Simulation summary

[r²SCAN+rVV10] Tl2LaAcS4 (space group P2/m): mean atoms-in-molecules (AIM) charge on Tl = 0.59 e, mean atoms-in-molecules (AIM) charge on La = 1.92 e, mean atoms-in-molecules (AIM) charge on Ac = 2.05 e, mean atoms-in-molecules (AIM) charge on S = -1.29 e
[r2SCAN meta-GGA] GdNiCuSi2 (space group I-4m2): density of electronic states at ε_F = 0.34 per eV per atom
[r²SCAN+rVV10] CdIBr₂ (space group P1̄, triclinic): effective hole mass for density of states calculations = 3.4 mₑ, hole effective density of states (Nv) at 300 K = 1.6e+20 cm^-3, ΔE(VB1–VB2) = 0.37 eV
[r²SCAN+rVV10 shifted to the HSE06 gap] Sr₃P₂F (space group C2/c, monoclinic): index of refraction at 589 nm along a principal axis tilted 39° from a = 2.64, b-axis refractive index at 589 nm = 2.69, n (λ = 589 nm, E at 49° to c) = 2.93